Simulation summary

unpassivated silicon (100) in the p(2×2) tilted-dimer structure, Cr atom (bonded to 6 C) of intact adsorbed Cr(CO)6, θ = 0.85 nm⁻² by r2SCAN+rVV10 → length of the shortest chromium–carbon bond 1.80 Å, Cr-C bond length (max) 2.01 Å, height above the topmost non-hydrogen atom of the adsorbate-free surface 2.9 Å